First-principles data

## monoclinic Mg₂Y₃Au₃Zn (Cm, no. 8)
r2SCAN meta-GGA results
average DOS within approximately ±0.4 eV of the Fermi level: 0.683 states/eV per atom

## monoclinic Ag₇Te₃Se (Cm, no. 8)
DFT (PBEsol) results
average DOS within approximately ±0.4 eV of the Fermi level: 0.347 states/eV per atom